When GeSi2N4 (space group P21/m, monoclinic) is calculated with CHGNet 0.3.0+D3(BJ) (machine-learned potential), the volume is 11 Å³ per atom.